gaseous TiOBr⁺, cation of: bromooxotitanium by ωB97M-V//ωB97X-D3(BJ) -> ground-state spin multiplicity (2S + 1) 1
*MoHI3 → *MoI3 + *H over Mo(110) by harmonic transition-state theory on RPBE//rev-vdW-DF2 (remark: a bond is so stretched that an adsorbate may be little more than its pieces) -> log10 of the backward rate constant in site⁻¹ s⁻¹ at 300 °C and unit coverages 9.5
sapphire (alumina), Ga atom occupying an Al lattice site, total magnetization (μB): 0 for q = 0, 1 for q = -1 by r2SCAN (remark: one charge is never the lowest (negative U)) -> generalized coordinate change ΔQ, charge states 0/-1 2.35 amu^½ Å, ΔR_max between charge states 0 and -1 0.19 Å
non-crystalline Ga2O3, Ga atom (neighbours O at 1.85, 1.88, 1.92, 1.92 and 2.09 Å; nearest metal Ga at 2.88 Å; 4.54 Å from the defect) at an O vacancy (charge +1; the missing O was bonded to 2 Ga; nearest metals Ga at 1.7 Å, Ga at 1.9 Å, Ga at 3.0 Å, Ga at 3.5 Å and Ga at 3.6 Å) by LAK on r²SCAN geometries (remark: not checked against measurements; a learned potential made the glass; the isotropic part lacks core polarization; this form is never the stable one in HSE06) -> ⁶⁹Ga isotropic hyperfine coupling constant 18.8 MHz, principal value of A(⁶⁹Ga) with the smallest magnitude 17.5 MHz, principal ⁶⁹Ga hyperfine coupling constant of intermediate magnitude 17.7 MHz, largest-magnitude principal value of the ⁶⁹Ga hyperfine tensor 21.3 MHz
electron ionization of gaseous GaH3(C2H4) with neutral loss of GaH3 to leave C2H4⁺ and 2 free electrons by r²SCAN-D4//ωB97X-D3(BJ) (remark: not checked against measurements) -> thermochemical threshold at 0 K 10.59 eV
IGZO (P2/m), Au atom occupying a Ga lattice site, Ga and Zn ordered in rows, charge +1, spin 1/2, about Cs symmetry, nucleus: In with 6 O at 2.13 to 2.23 Å, 4.85 Å from the atom with the most spin, mean of 2 alike by HSE06 (remark: the isotropic part lacks core polarization) -> smallest-magnitude principal value of the ¹¹⁵In hyperfine tensor -4.08 MHz, principal ¹¹⁵In hyperfine coupling constant of intermediate magnitude -4.87 MHz, ¹¹⁵In hyperfine A-tensor eigenvalue with the largest absolute value -4.96 MHz
amorphous InGaZnO_x (In/Ga/Zn molar ratio 1/1/4), O atom (bonded to 1 In, 1 Ga and 1 Zn; to 1 In, 1 Ga and 2 Zn without the defect; 1.74 Å from the defect) at an O vacancy (charge +2; the missing O was bonded to 1 In, 1 Ga and 1 Zn; nearest metals Ga at 1.9 Å, In at 2.1 Å, Zn at 2.3 Å, Zn at 3.2 Å and Zn at 3.3 Å) by r2SCAN (remark: not checked against measurements; a learned potential made the glass; includes a lasting rearrangement of the glass; without the cell's charged background, about 0.2 eV higher per unit of positive charge; with the core hole its sign may differ) -> initial-state O 1s binding energy relative to the average for oxygen in the defect-free film 0.22 eV, O 1s BE shift (initial state only, same atom, defective minus pristine) 0.18 eV
hydroxylated m-ZrO2(-111) with 4.5 bridging OH/nm², tetrakis(dimethylamido)hafnium adsorbed on a full inhibitor layer of butylphosphonic acid (bound by BuPO3H2 + OH* → PC4H10O3* + H2O; 4.5 per nm²), surface cell area 1.33 nm² by transition-state theory on HSE06-D3(BJ)//r²SCAN+rVV10 (remark: not checked against measurements; the reference layer relaxed to a lower form; with estimated vibrations) -> log10 of the rate coefficient for molecular desorption in s⁻¹ at 150 °C 11.6
AlN (wurtzite), Y content 33.3% of cation sites, zero stress, one Al32Y16N48 SQS supercell, coherent switching path through the planar layered-hexagonal structure by LDA -> half the switched polarization along c 105.6 μC/cm²
protonolysis reaction SiH2I2(g) + HI(g) → SiHI3(g) + H2(g) by r²SCAN-D4//ωB97X-D3(BJ) -> molar reaction enthalpy ΔrH at T = 298 K -66.7 kJ/mol
gas-phase dissociative electron attachment e⁻ + Hf(MeCp)2(OMe) → Hf(MeCp)2 + OCH3⁻ by r²SCAN-D4//ωB97X-D3(BJ) (remark: not checked against measurements; a ground state's spin is unsure) -> thermochemical threshold at 0 K 3.54 eV
gaseous Zn(SH), name: (sulfanyl)zinc by binary-encounter-Bethe (BEB) theory on Hartree-Fock orbitals with an ωB97M-V threshold (remark: not checked against measurements) -> 70 eV total electron ionisation (EI) cross-section 7.41 Å², 100 eV total electron ionisation (EI) cross-section 6.98 Å², 200 eV total electron ionisation (EI) cross-section 5.49 Å², 500 eV total electron ionisation (EI) cross-section 3.36 Å², 1000 eV total electron ionisation (EI) cross-section 2.12 Å²